Calculated properties

Crystal  Symmetry  System  Method  Binding energy (BE) of one additional Na atom [eV]  Insertion voltage for a single Na atom [V]  ΔV_rel(Na_i) [Å3]  Change in total magnetization of the cell upon insertion of one Na atom [μB]
MgHg2Te3  Cc, No. 9  Na_i center  r²SCAN+rVV10  0.48  0.48  23.2  0.00